We ran r2SCAN+rVV10 on a (021)-oriented surface of Sc2 Se3 [Pnma] (remark: perhaps lowered by a distortion) and found that its surface energy is 0.7 J/m2. When a (311)-oriented surface of As1 Tl1 [F-43m] is calculated with r2SCAN, the surface energy is 0.5 J/m2. We ran r2SCAN on a (10-11)-oriented surface of Lu1 O6 Sb1 Sn1 [P312] and found that its surface energy is 1.2 J/m2. We ran r2SCAN+rVV10 on a (0001)-oriented surface of Br2 S1 Sc2 [P3m1] and found that its surface energy is 0.3 J/m2. When a (012)-oriented surface of La1 O6 Ru1 Sr1 Zn1 [P21] is calculated with r2SCAN, the surface energy is 1.4 J/m2. We ran r2SCAN on a (116)-oriented surface of Ge1 Ni4 Zn3 [I4/mmm] (NM calculation) and found that its surface energy is 1.5 J/m2. When a (010)-oriented surface of double perovskite Bi2NiMnO6 [P21/c] is calculated with r2SCAN, the surface energy is 1.0 J/m2. When a (010)-oriented surface of F1 O3 Tb1 Ti1 [P21/c] is calculated with r2SCAN, the surface energy is 0.7 J/m2. When a (01-18)-oriented surface of B1 S3 Sc4 [R-3m] is calculated with LDA, the surface energy is 1.0 J/m2. We ran r2SCAN on the (011) surface of CaAg10Al2 [Immm] and found that its surface energy is 0.9 J/m2. When a (110)-oriented surface of Ta5 W4 [I4/mmm] is calculated with r2SCAN, the surface energy is 2.9 J/m2. We ran r2SCAN on the (10-10) surface of Sr2Au6Ge3 [P-62m] and found that its surface energy is 0.7 J/m2. When a (041)-oriented surface of Mg1 P1 Rh2 [Cmcm] is calculated with r2SCAN, the surface energy is 1.4 J/m2. We ran r2SCAN on a (10-14)-oriented surface of Cd1 In1 Sb1 Te1 [R3m] and found that its surface energy is 0.5 J/m2. When a (111)-oriented surface of Cd1 Ru1 Y4 [F-43m] is calculated with r2SCAN, the surface energy is 1.1 J/m2. We ran r2SCAN+rVV10 on a (10-1)-oriented surface of S5 Sb3 Tl1 [P21/c] and found that its surface energy is 0.3 J/m2. When the (102) surface of Ca5Ag2Bi [I4/mcm] is calculated with r2SCAN, the surface energy is 0.6 J/m2. When a (114)-oriented surface of As4 Cd2 Si1 Sn1 [I-4] is calculated with r2SCAN+rVV10, the surface energy is 0.8 J/m2. We ran r2SCAN on the (20-23) surface of Nb2MnFe3 [P63/mmc] and found that its surface energy is 2.7 J/m2. We ran r2SCAN on a (201)-oriented surface of Ge1 In4 Se4 [Pa-3] and found that its surface energy is 0.6 J/m2. When a (11-23)-oriented surface of Ho1 Rh3 Si7 [R-3c] is calculated with r2SCAN+rVV10, the surface energy is 1.7 J/m2. We ran r2SCAN+rVV10 on a (211)-oriented surface of Al2 As1 Bi1 [I-42d] and found that its surface energy is 0.8 J/m2. When a (01-12)-oriented surface of Fe3 Ge2 [R-3m] is calculated with r2SCAN, the surface energy is 1.4 J/m2. When a (151)-oriented surface of Mn1 Ni5 [Cmmm] is calculated with r2SCAN, the surface energy is 2.4 J/m2.